DFT results

crystal	case	functional	remark	mean optical permittivity
cation-codoped polar orthorhombic HfO₂ containing Sr (3.12% of cation sites) and Ta (6.25% of cation sites)	cell and ions relaxed to zero stress, single Hf₂₉Ta₂SrO₆₄ SQS cell	r²SCAN	not checked against measurements	4.74